Simulation summary

According to DFT-r2SCAN, Cu3AsTe4 (Pmn21) has a magnetization M of 0.0 μB/atom.
At the r2SCAN+rVV10, against HSE06's band edges level, P on S's site in MgCd3S4 (P-43m) shows a depth ΔE of the deepest defect level from the closer of E_c and E_v of 1.24 eV, an acceptor ionization energy ΔE_A from the valence band edge of 1.24 eV, a classical carrier capture barrier ΔE_b of 0.53 eV and a peak position of the acceptor luminescence band of 0.99 eV.
At the DFT-r2SCAN level, fcc aluminium shows a ΔH_f of 0.0 eV atom⁻¹.
At the r2SCAN+rVV10 level, BiGeTe3 (R-3) shows an electron DOS mass of 0.14 m0, a DOS effective mass m_d* for holes of 0.91 m0, a minimum energy separation to the next conduction band for states near the CBM of 0.86 eV, an electron effective mass in the lightest direction of 0.11 m0, a heaviest principal electron mass of 0.34 m0 and an absolute CBM offset between spin channels of 0.00 eV.
At the DFT-r2SCAN level, monoclinic InWO4 (P2/c) shows a rigidity modulus of 62 GPa and an E-modulus of 162 GPa.
According to DFT-r2SCAN, a neutral Ir vacancy (VIr) in orthorhombic Ca3Ir (Pnma) has a ΔM_tot per vacancy of 0.00 μB.
According to DFT-HSE06, a neutral O vacancy (VO) in orthorhombic Ga2GeO5 (Pnnm) has a ΔM_tot per vacancy of 0.00 μB.
According to r2SCAN+rVV10, BiInTe2 (R-3m) has a density of 7.33 g/cm^3, an energy relative to competing phases of 44 meV/atom, an E_coh per atom of 2.84 eV atom⁻¹ and a DOS at the Fermi level of 0.03 per eV per atom.
At the DFT-r2SCAN level, rhombohedral Fe4CoGa2 (R-3m) shows a ΔH_f of -0.1 eV atom⁻¹.
At the DFT-r2SCAN level, a (0001)-oriented rhombohedral HfFe3Co8Ga4 surface (R-3m) shows a γ_surf of 2.2 J/m².
According to r2SCAN+U (on a learned potential's structures, which DFT didn't relax again where its forces were small, with any size correction from that potential's own relaxations), spinel ZnIn2O4 (Fd-3m) has a migration energy for vacancy-mediated O diffusion along the most favorable pathway of 1.48 eV.
According to HSE06+D3, triclinic Bi8Se3S9 (P-1) has a calculated band gap of 1.6 eV.